Relaxed structures from a DFT study of interstitial Ga near the interface of amorphous HfO2 on amorphous In3GaZn2O8

They can include metastable forms and reference structures, such as a clean host or a free molecule. Learned potentials proposed many of the starting structures, and made any amorphous part.

A periodic cell (Ga11Hf40In30O160Zn20, charge +1), relaxed in r2SCAN:
261
Lattice="11 0 0 0 11 0 0 0 26.6804" pbc="T T T"
O 4.336 5.737 0.332
In 1.72 9.273 0.3
O 5.087 10.998 0.52
O 3.468 8.264 0.736
Ga 0.828 4.096 0.761
O 10.495 5.402 0.907
In 9.617 1.837 0.977
Zn 5.08 1.873 1.088
O 0.392 7.797 1.145
O 6.992 5.297 1.441
Zn 6.899 7.394 1.44
O 7.415 9.662 1.499
O 8.846 7.345 1.596
In 9.621 9.387 1.821
O 0.574 2.626 1.926
O 0.711 10.211 1.946
O 1.931 5.052 2.009
In 4.859 9.505 1.982
In 1.862 0.962 2.054
In 3.66 6.495 2.12
Zn 7.229 0.4 2.344
In 8.878 5.263 2.34
O 3.57 2.163 2.415
Ga 0.734 6.469 2.423
O 9.242 0.4 2.498
O 6.412 2.255 2.538
Zn 5.936 4.107 2.49
O 9.131 3.196 2.764
O 5.38 7.603 2.774
O 3.136 10.411 2.966
Zn 3.025 3.793 3.314
O 2.127 7.337 3.306
O 4.595 5.012 3.481
O 5.791 10.688 3.572
O 10.514 5.899 3.672
Zn 4.28 0.88 3.819
In 1.569 9.239 3.768
O 10.284 9.074 3.914
Zn 7.764 2.421 3.981
In 10.986 3.409 3.982
O 0.705 1.278 4.247
O 7.893 5.609 4.237
In 9.97 0.116 4.536
In 5.771 6.566 4.673
In 9.246 7.36 4.689
O 1.862 3.884 4.83
O 8.025 0.669 4.95
O 7.287 8.076 4.885
In 6.652 9.923 5.351
O 3.521 1.36 5.468
O 9.79 3.643 5.647
O 7.06 3.068 5.683
O 3.864 6.873 5.739
O 1.884 9.178 5.828
Ga 8.082 4.634 5.853
In 1.559 1.284 6.215
In 2.628 5.224 6.243
O 6.314 5.465 6.351
O 4.757 9.687 6.364
O 10.725 0.056 6.526
O 9.898 7.952 6.562
Ga 3.404 8.417 6.613
Ga 4.258 0.405 6.873
Zn 5.496 3.549 6.866
In 7.648 1.413 6.969
Zn 0.326 9.174 6.984
O 7.507 10.335 7.214
O 5.584 1.532 7.407
O 8.81 5.328 7.439
O 1.004 5.548 7.445
O 3.821 4.167 7.519
In 10.563 3.991 7.673
O 2.721 0.334 7.853
O 0.865 2.301 7.928
Ga 9.143 7.07 7.945
O 9.096 2.304 8.097
Zn 6.435 6.012 8.15
O 2.976 8.061 8.418
In 10.348 0.56 8.57
O 6.366 4.017 8.787
O 7.542 7.561 8.752
O 0.546 9.723 8.878
Zn 1.41 6.666 8.989
In 7.062 9.691 9.111
O 10.407 7.011 9.289
Zn 5.438 1.273 9.415
Zn 2.119 2.005 9.377
In 2.658 9.909 9.47
In 4.359 4.398 9.574
O 4.947 10.348 9.595
O 7.304 1.118 9.706
O 9.107 10.005 9.742
In 8.04 3.325 9.762
O 10.059 4.235 9.798
O 5.334 6.364 9.751
O 4.002 2.385 9.875
O 2.676 5.609 10.185
Ga 10.548 8.766 10.287
O 10.473 1.194 10.519
O 2.304 0.481 10.746
In 3.745 7.335 10.653
Ga 9.808 5.894 10.792
O 1.329 7.893 10.759
In 7.011 7.057 11.002
O 1.683 2.978 11.19
O 8.008 5.246 11.162
O 6.647 9.089 11.156
In 8.578 0.541 11.26
O 9.167 7.642 11.346
In 10.642 3.027 11.605
O 3.522 9.125 11.596
Ga 5.137 10.095 11.574
O 8.525 2.667 11.756
Zn 0.772 0.347 11.87
In 3.576 1.897 11.932
O 4.103 4.049 11.992
In 2.079 4.812 12.089
O 10.847 9.649 12.087
O 5.444 0.856 12.232
O 10.884 5.218 12.177
O 5.306 6.799 12.437
In 1.387 8.294 12.833
Zn 8.156 4.211 12.893
O 8.09 10.677 13.049
Ga 5.062 5.103 13.111
In 9.139 8.772 13.117
O 10.802 1.478 13.16
O 2.252 6.419 13.458
O 2.622 0.946 13.565
O 6.462 4.088 13.704
O 5.2 9.819 13.685
O 1.239 3.856 13.942
O 10.678 7.52 13.933
Zn 5.803 7.982 13.959
O 7.679 7.701 14.068
Hf 6.367 0.378 14.197
O 9.291 4.58 14.408
Hf 0.092 5.611 14.373
Zn 3.369 10.304 14.353
Zn 9.774 0.68 14.693
Hf 1.194 1.987 14.664
O 4.366 5.229 14.828
O 2.267 8.709 14.75
O 5.222 1.907 15.052
O 8.07 0.405 15.411
Hf 3.161 6.834 15.427
O 0.463 10.897 15.367
Zn 8.317 6.716 15.525
Hf 5.859 3.874 15.649
O 10.463 2.388 15.713
O 4.896 7.937 15.699
O 1.487 5.811 15.972
O 2.461 2.364 16.226
O 5.84 10.763 16.196
O 7.521 2.803 16.33
O 6.958 5.446 16.337
O 10.002 5.968 16.27
O 3.096 10.734 16.3
Hf 9.294 3.851 16.392
Hf 1.366 9.729 16.675
Hf 4.34 1.214 16.829
O 7.591 7.874 17.114
Hf 5.763 8.948 17.204
Hf 7.778 0.933 17.32
O 4.734 3.339 17.277
O 2.398 7.879 17.39
O 10.727 8.307 17.398
O 0.075 4.12 17.654
Hf 0.571 6.471 17.677
O 9.445 10.698 17.688
Ga 4.212 5.678 17.821
Hf 1.913 3.282 17.88
O 8.582 4.631 18.21
O 5.945 1.273 18.349
O 9.211 2.082 18.289
Hf 7.183 6.021 18.295
Hf 8.994 8.835 18.373
O 5.207 7.447 18.486
O 4.444 9.954 18.532
O 7.184 10.01 18.532
O 1.264 10.682 18.499
O 3.342 1.928 18.674
O 2.233 5.101 18.797
O 5.656 4.954 19.037
O 0.863 2.134 19.154
Hf 10.446 0.569 19.261
Hf 5.201 2.978 19.434
Hf 3.491 8.29 19.442
Hf 10.004 3.683 19.477
O 10.675 5.892 19.524
O 8.34 7.197 19.52
O 1.439 7.768 19.834
O 9.965 9.512 20.037
Hf 5.871 10.701 20.043
Hf 2.466 0.731 20.097
O 6.83 2.662 20.463
O 3.586 6.604 20.619
O 4.528 1.102 20.72
O 9.79 1.967 20.741
O 8.657 4.573 20.711
Hf 1.497 5.8 20.684
O 2.684 9.781 20.788
O 5.034 9.076 20.94
O 0.604 0.221 21.036
O 4.283 3.746 21.121
O 0.43 4.018 21.079
Hf 9.284 6.383 21.186
Hf 0.659 9.125 21.256
O 7.307 10.711 21.389
O 2.279 1.969 21.725
O 0.078 6.996 21.94
Hf 0.283 2.164 22.124
Hf 7.493 3.565 22.056
O 8.03 7.656 22.121
Hf 4.368 5.543 22.216
O 6.384 5.272 22.36
O 2.246 5.674 22.555
Hf 3.883 9.18 22.649
Hf 4.138 2.197 22.655
Hf 8.182 9.58 22.686
O 10.199 9.427 22.83
O 1.944 8.601 22.858
O 4.175 0.086 23.13
O 8.806 5.354 23.092
O 6.191 2.398 23.24
O 8.917 2.633 23.298
O 4.777 7.397 23.284
O 4.03 4.091 23.615
O 0.592 0.692 23.757
O 0.445 3.274 23.845
Hf 7.231 6.635 23.826
Hf 1.332 6.899 23.863
O 7.232 8.699 24.271
O 8.608 10.956 24.266
O 3.214 1.889 24.578
Hf 9.73 4.215 24.568
Hf 7.517 1.732 24.698
Hf 10.489 10.268 24.733
O 6.123 0.229 24.929
O 10.907 5.93 24.913
O 3.755 9.233 24.875
O 5.741 5.808 25.002
O 2.79 6.321 25.069
Hf 4.12 0.162 25.282
Hf 1.173 1.905 25.304
O 0.573 8.521 25.269
O 8.03 3.544 25.495
O 8.382 6.321 25.496
Hf 3.854 4.311 25.597
Hf 4.472 7.395 25.616
Hf 7.254 9.923 26.111
O 10.846 0.569 26.242
O 10.585 3.124 26.214
O 9.266 9.171 26.234
O 5.291 3.137 26.342
O 2.157 3.536 26.296
Zn 6.736 4.701 26.318
Hf 10.013 7.134 26.372
O 2.389 0.334 26.529
O 7.924 0.986 26.649
O 6.039 8.291 26.575

A periodic cell (Ga11Hf40In30O160Zn20, charge +2, net moment 1 μB), relaxed in r2SCAN:
261
Lattice="11 0 0 0 11 0 0 0 26.6804" pbc="T T T"
O 4.33 5.733 0.315
In 1.728 9.283 0.316
O 5.092 0.004 0.522
O 3.477 8.263 0.723
Ga 0.832 4.102 0.766
O 10.494 5.399 0.895
In 9.619 1.839 0.983
Zn 5.079 1.885 1.093
O 0.403 7.793 1.144
O 6.991 5.297 1.433
Zn 6.903 7.393 1.446
O 7.424 9.669 1.497
O 8.851 7.346 1.582
In 9.624 9.387 1.827
O 0.57 2.633 1.924
O 1.933 5.054 2.013
In 4.859 9.507 1.984
O 0.712 10.212 1.95
In 1.85 0.969 2.091
In 3.665 6.489 2.113
In 8.879 5.267 2.333
Zn 7.233 0.397 2.362
O 3.567 2.166 2.414
Ga 0.743 6.474 2.431
O 9.246 0.401 2.501
O 6.412 2.253 2.54
Zn 5.95 4.109 2.503
O 9.129 3.2 2.758
O 5.38 7.603 2.767
O 3.136 10.41 2.965
Zn 3.029 3.793 3.324
O 2.139 7.342 3.303
O 4.597 5.013 3.478
O 5.791 10.683 3.575
O 10.514 5.898 3.669
Zn 4.289 0.883 3.814
In 1.573 9.238 3.779
O 10.287 9.071 3.915
Zn 7.771 2.422 3.983
In 10.98 3.42 3.981
O 0.707 1.28 4.237
O 7.89 5.609 4.229
In 9.97 0.116 4.539
In 5.765 6.57 4.673
In 9.244 7.358 4.692
O 1.857 3.877 4.836
O 8.023 0.666 4.949
O 7.284 8.075 4.882
In 6.651 9.919 5.358
O 3.518 1.366 5.457
O 9.778 3.637 5.643
O 7.049 3.069 5.676
O 3.86 6.871 5.744
Ga 8.072 4.635 5.847
O 1.883 9.172 5.836
In 1.557 1.313 6.209
In 2.618 5.227 6.246
O 6.305 5.464 6.347
O 4.752 9.69 6.368
O 10.73 0.066 6.522
O 9.887 7.964 6.563
Ga 3.405 8.415 6.617
Ga 4.251 0.411 6.861
Zn 5.486 3.552 6.855
In 7.636 1.416 6.964
Zn 0.32 9.18 6.982
O 7.497 10.34 7.222
O 5.573 1.536 7.409
O 8.803 5.336 7.427
O 0.99 5.55 7.444
O 3.809 4.16 7.514
In 10.545 3.994 7.672
O 2.717 0.356 7.847
O 0.853 2.312 7.929
Ga 9.126 7.078 7.939
O 9.081 2.305 8.098
Zn 6.432 6.015 8.147
O 2.977 8.068 8.427
In 10.336 0.566 8.562
O 6.359 4.025 8.782
O 7.526 7.562 8.753
O 0.535 9.729 8.878
Zn 1.385 6.658 8.988
In 7.047 9.686 9.115
O 10.383 7.012 9.288
Zn 5.42 1.275 9.409
Zn 2.115 2.023 9.373
In 2.648 9.928 9.451
In 4.357 4.407 9.561
O 4.93 10.351 9.607
O 7.285 1.124 9.716
O 9.091 10.004 9.742
In 8.02 3.317 9.767
O 10.033 4.238 9.799
O 5.324 6.368 9.755
O 4 2.403 9.892
O 2.674 5.602 10.175
Ga 10.529 8.763 10.274
O 10.452 1.196 10.513
In 3.722 7.351 10.616
O 2.302 0.489 10.74
O 1.314 7.873 10.741
Ga 9.78 5.894 10.792
In 6.984 7.049 11.017
O 1.662 2.977 11.184
O 7.984 5.24 11.177
O 6.625 9.084 11.164
In 8.561 0.535 11.26
O 9.144 7.638 11.348
In 10.621 3.028 11.595
O 3.497 9.12 11.608
Ga 5.115 10.094 11.579
Zn 0.756 0.343 11.836
O 8.507 2.663 11.77
In 3.567 1.906 11.936
O 4.073 4.047 12.06
In 2.066 4.816 12.067
O 10.839 9.643 12.072
O 5.433 0.856 12.25
O 10.876 5.223 12.17
O 5.284 6.785 12.467
In 1.382 8.295 12.801
Zn 8.098 4.198 12.902
O 10.795 1.462 13.147
In 9.136 8.765 13.113
O 8.094 10.678 13.062
Ga 5.011 5.112 13.185
O 2.25 6.426 13.455
O 2.618 0.94 13.561
O 5.19 9.816 13.685
O 6.426 4.113 13.771
O 1.231 3.849 13.927
O 10.683 7.515 13.923
Zn 5.794 7.982 13.954
O 7.672 7.722 14.087
Hf 6.358 0.38 14.191
Hf 0.085 5.6 14.342
Zn 3.362 10.305 14.336
O 9.277 4.569 14.396
Hf 1.18 1.981 14.631
Zn 9.762 0.658 14.664
O 2.252 8.712 14.728
O 4.334 5.256 14.935
O 5.227 1.909 15.1
O 8.059 0.443 15.412
Hf 3.113 6.884 15.402
O 0.448 10.88 15.367
Zn 8.304 6.695 15.509
O 10.46 2.37 15.702
Hf 5.824 3.886 15.714
O 4.878 7.921 15.702
O 1.507 5.768 15.949
O 2.468 2.308 16.196
O 10.007 5.961 16.242
O 5.837 10.729 16.18
O 3.096 10.694 16.295
O 7.507 2.823 16.378
Hf 9.301 3.832 16.37
O 6.949 5.454 16.356
Hf 1.345 9.725 16.67
Hf 4.323 1.175 16.827
O 7.602 7.867 17.118
Hf 5.78 8.931 17.174
Hf 7.787 0.939 17.319
O 4.657 3.394 17.337
O 2.394 7.821 17.358
O 10.733 8.294 17.395
O 0.108 4.112 17.632
Hf 0.551 6.438 17.62
O 9.45 10.697 17.687
Hf 1.949 3.246 17.833
O 8.631 4.642 18.187
O 5.941 1.253 18.33
O 9.229 2.084 18.283
Hf 7.228 6.006 18.295
Ga 4.171 5.738 18.436
Hf 9.004 8.836 18.376
O 5.197 7.433 18.475
O 4.451 9.949 18.501
O 7.186 10 18.537
O 1.267 10.666 18.505
O 3.341 1.878 18.657
O 2.266 5.082 18.742
O 0.878 2.136 19.14
O 5.753 4.92 19.142
Hf 10.453 0.573 19.258
Hf 5.219 2.919 19.447
Hf 10.037 3.683 19.46
O 10.71 5.905 19.498
O 8.364 7.197 19.518
Hf 3.494 8.382 19.466
O 1.509 7.796 19.899
O 9.975 9.515 20.038
Hf 5.88 10.689 20.036
Hf 2.454 0.762 20.12
O 3.668 6.455 20.378
O 6.857 2.604 20.46
O 4.536 1.101 20.711
O 9.798 1.989 20.735
O 8.665 4.575 20.675
Hf 1.5 5.801 20.665
O 2.69 9.831 20.814
O 4.999 9.053 20.911
O 0.591 0.238 21.045
O 4.282 3.728 21.095
O 0.45 4.035 21.07
Hf 9.302 6.376 21.188
Hf 0.657 9.15 21.277
O 7.281 10.673 21.404
O 2.278 1.984 21.744
O 0.097 6.991 21.933
Hf 7.537 3.538 22.037
Hf 0.272 2.174 22.148
O 8.047 7.643 22.119
Hf 4.409 5.537 22.182
O 6.413 5.243 22.358
O 2.321 5.782 22.489
Hf 4.154 2.207 22.662
Hf 3.885 9.207 22.679
Hf 8.188 9.564 22.7
O 10.209 9.416 22.839
O 1.951 8.642 22.874
O 4.187 0.113 23.136
O 8.838 5.339 23.067
O 6.211 2.4 23.225
O 4.764 7.393 23.214
O 8.956 2.623 23.292
O 4.046 4.117 23.584
O 0.591 0.707 23.761
O 0.469 3.299 23.848
Hf 7.262 6.612 23.823
Hf 1.345 6.925 23.864
O 7.236 8.677 24.271
O 8.618 10.947 24.262
O 3.239 1.924 24.588
Hf 9.743 4.23 24.581
Hf 7.533 1.727 24.694
Hf 10.499 10.271 24.745
O 6.137 0.23 24.928
O 10.932 5.94 24.906
O 3.799 9.242 24.864
O 5.755 5.825 24.991
O 2.804 6.324 25.043
Hf 4.135 0.181 25.294
Hf 1.181 1.911 25.315
O 0.595 8.525 25.27
O 8.026 3.55 25.469
O 8.419 6.288 25.475
Hf 3.852 4.308 25.579
Hf 4.486 7.395 25.619
Hf 7.263 9.923 26.116
O 10.855 0.569 26.247
O 10.587 3.119 26.209
O 9.275 9.167 26.227
O 5.289 3.141 26.334
O 2.156 3.551 26.293
Zn 6.73 4.69 26.316
Hf 10.03 7.136 26.374
O 2.394 0.336 26.514
O 7.939 0.99 26.638
O 6.049 8.292 26.578

A periodic cell (Ga11Hf40In30O160Zn20, charge +2, net moment 1 μB), relaxed in r2SCAN:
261
Lattice="11 0 0 0 11 0 0 0 26.6804" pbc="T T T"
O 4.33 5.738 0.329
In 1.724 9.246 0.311
O 5.088 10.978 0.541
O 3.482 8.251 0.736
Ga 0.839 4.073 0.755
O 10.496 5.368 0.9
In 9.64 1.822 0.991
Zn 5.083 1.858 1.109
O 0.41 7.761 1.142
O 7.007 5.27 1.415
Zn 6.903 7.36 1.445
O 7.423 9.652 1.501
O 8.852 7.324 1.579
In 9.615 9.366 1.829
O 0.579 2.604 1.914
O 0.698 10.194 1.929
O 1.941 5.037 1.988
In 4.857 9.49 2.007
In 1.858 0.944 2.079
In 3.662 6.479 2.133
In 8.883 5.245 2.346
Zn 7.234 0.387 2.37
O 3.574 2.139 2.425
Ga 0.743 6.44 2.43
O 9.244 0.385 2.494
O 6.436 2.247 2.525
Zn 5.949 4.096 2.484
O 9.144 3.18 2.761
O 5.389 7.585 2.762
O 3.126 10.389 2.961
Zn 3.041 3.774 3.315
O 2.125 7.323 3.307
O 4.607 4.998 3.47
O 5.781 10.682 3.571
O 10.507 5.893 3.669
In 1.54 9.224 3.745
Zn 4.259 0.852 3.845
O 10.268 9.061 3.906
Zn 7.767 2.431 3.989
In 10.992 3.387 3.991
O 0.707 1.257 4.237
O 7.884 5.599 4.232
In 9.953 0.109 4.532
In 5.769 6.566 4.674
In 9.238 7.348 4.691
O 1.858 3.915 4.798
O 8.008 0.672 4.94
O 7.284 8.079 4.862
In 6.645 9.919 5.35
O 3.501 1.345 5.486
O 9.777 3.629 5.635
O 7.041 3.079 5.681
O 3.844 6.895 5.682
O 1.861 9.257 5.789
Ga 8.074 4.635 5.86
In 1.545 1.197 6.224
In 2.608 5.252 6.217
O 4.749 9.694 6.349
O 6.312 5.489 6.362
O 10.687 0.043 6.511
O 9.892 7.942 6.559
Ga 3.372 8.442 6.554
Ga 4.25 0.4 6.898
Zn 5.482 3.568 6.864
In 7.625 1.42 6.966
Zn 0.319 9.165 6.979
O 7.488 10.343 7.208
O 5.563 1.554 7.407
O 8.821 5.312 7.437
O 0.999 5.537 7.446
O 3.809 4.208 7.497
In 10.57 3.978 7.66
O 2.72 0.311 7.889
O 0.851 2.268 7.919
Ga 9.141 7.049 7.94
O 9.081 2.319 8.08
Zn 6.367 6.049 8.164
O 2.878 8.074 8.303
In 10.319 0.577 8.549
O 7.532 7.545 8.745
O 6.33 4.067 8.79
O 0.499 9.755 8.856
Zn 1.457 6.71 8.95
In 7.026 9.662 9.084
Zn 2.13 1.949 9.349
O 10.417 7.015 9.279
Zn 5.412 1.302 9.411
In 4.312 4.45 9.544
In 2.627 9.818 9.498
O 4.959 10.365 9.575
O 7.281 1.187 9.682
In 8.01 3.346 9.742
O 9.056 10.018 9.717
O 10.037 4.236 9.791
O 5.271 6.419 9.797
O 3.986 2.434 9.88
O 2.642 5.633 10.213
Ga 10.509 8.787 10.239
O 10.435 1.195 10.509
O 2.316 0.456 10.742
O 1.356 8.004 10.693
Ga 9.792 5.897 10.767
In 6.996 7.052 10.99
In 3.735 7.237 10.985
In 8.532 0.549 11.219
O 1.649 2.959 11.187
O 7.993 5.248 11.155
O 6.643 9.085 11.156
O 9.158 7.646 11.317
Ga 5.145 10.121 11.529
In 10.601 3.026 11.573
O 3.539 9.16 11.618
Zn 0.753 0.374 11.822
O 8.492 2.672 11.763
In 3.565 1.922 11.918
O 4.054 4.07 12.08
In 2.033 4.794 12.089
O 10.802 9.682 12.052
O 5.451 0.883 12.195
O 10.866 5.23 12.168
O 5.337 6.785 12.504
In 1.342 8.343 12.764
Zn 8.041 4.204 12.875
O 8.075 10.688 13.017
In 9.127 8.785 13.074
O 10.836 1.501 13.157
Ga 4.957 5.13 13.233
O 2.51 6.571 13.238
O 2.652 1.018 13.586
O 5.226 9.861 13.671
O 6.391 4.148 13.788
O 10.7 7.51 13.863
O 1.251 3.92 13.96
O 7.692 7.718 14.043
Zn 5.834 8.037 13.956
Hf 6.399 0.419 14.123
Hf 10.973 5.59 14.334
Zn 3.389 10.351 14.277
O 9.203 4.574 14.381
Zn 9.805 0.732 14.689
Hf 1.194 2.029 14.661
O 2.221 8.797 14.657
O 5.216 1.95 14.992
O 4.295 5.31 14.989
Hf 3.095 6.997 15.323
O 8.089 0.514 15.36
O 0.499 10.964 15.386
Zn 8.276 6.775 15.544
O 10.46 2.465 15.687
Hf 5.807 3.963 15.733
O 4.866 7.993 15.66
O 1.467 5.876 15.828
O 9.96 6.003 16.208
O 5.908 10.815 16.16
O 2.457 2.281 16.291
O 3.179 10.705 16.259
O 7.439 2.849 16.375
Hf 9.225 3.887 16.383
O 6.918 5.511 16.355
Hf 1.414 9.757 16.643
Hf 4.392 1.25 16.674
O 7.607 7.995 17.047
O 2.431 7.867 17.221
Hf 5.77 8.976 17.166
Hf 7.742 0.939 17.277
O 4.621 3.322 17.279
O 10.765 8.366 17.373
O 0.063 4.212 17.575
Hf 0.583 6.477 17.585
O 9.45 10.744 17.634
Hf 1.933 3.455 17.793
O 9.166 2.13 18.229
O 8.593 4.703 18.189
O 5.844 1.302 18.303
Hf 7.071 6.085 18.312
Hf 9.019 8.87 18.333
O 5.289 7.444 18.423
O 4.451 9.944 18.539
O 7.196 10.085 18.519
O 1.363 10.761 18.467
O 2.129 5.351 18.601
O 0.773 2.223 18.989
Hf 10.452 0.637 19.177
O 3.165 2.502 19.178
O 5.916 4.872 19.259
Hf 5.272 3.048 19.382
Hf 9.998 3.705 19.385
Hf 3.646 8.202 19.411
O 10.674 5.915 19.519
O 8.337 7.241 19.486
O 1.514 7.865 19.763
O 10.021 9.563 19.981
Hf 5.879 10.725 20.037
Hf 2.46 0.648 20.055
O 6.804 2.492 20.529
Hf 1.512 5.984 20.597
O 4.463 1.024 20.723
O 9.743 1.94 20.67
O 8.71 4.527 20.72
O 3.642 6.629 20.704
Ga 2.466 3.538 20.791
O 2.709 9.78 20.814
O 5.059 9.048 20.905
O 0.637 0.273 20.995
O 0.473 3.92 21.065
Hf 9.277 6.382 21.128
O 4.349 3.674 21.221
Hf 0.67 9.146 21.234
O 7.274 10.671 21.43
O 2.255 1.986 21.786
O 0.071 7.045 21.881
Hf 7.526 3.508 22.013
O 8.022 7.621 22.11
Hf 0.073 2.061 22.202
Hf 4.389 5.587 22.335
O 6.396 5.199 22.381
O 2.219 5.658 22.518
Hf 3.894 9.152 22.615
Hf 8.182 9.535 22.688
Hf 4.27 2.079 22.754
O 1.953 8.582 22.844
O 10.209 9.441 22.798
O 8.855 5.338 23.074
O 4.242 0.028 23.151
O 9.025 2.564 23.223
O 6.241 2.353 23.271
O 4.817 7.398 23.28
O 4.021 4.036 23.636
O 0.58 0.662 23.735
O 0.478 3.25 23.835
Hf 7.279 6.582 23.827
Hf 1.346 6.882 23.85
O 7.277 8.646 24.288
O 8.627 10.913 24.265
O 3.254 1.809 24.589
Hf 9.771 4.213 24.555
Hf 7.571 1.665 24.712
Hf 10.502 10.218 24.741
O 10.941 5.906 24.917
O 3.747 9.188 24.869
O 6.146 0.201 24.954
O 5.748 5.783 24.988
O 2.829 6.296 25.012
Hf 4.134 0.089 25.335
Hf 1.193 1.877 25.298
O 0.588 8.489 25.264
O 8.041 3.521 25.398
O 8.415 6.255 25.494
Hf 3.869 4.295 25.619
Hf 4.49 7.379 25.637
Hf 7.279 9.884 26.123
O 10.859 0.546 26.213
O 10.597 3.096 26.198
O 9.286 9.144 26.236
O 2.17 3.498 26.287
Zn 6.77 4.658 26.297
O 5.303 3.132 26.368
Hf 10.03 7.101 26.386
O 2.391 0.3 26.533
O 7.959 0.974 26.642
O 6.061 8.267 26.57
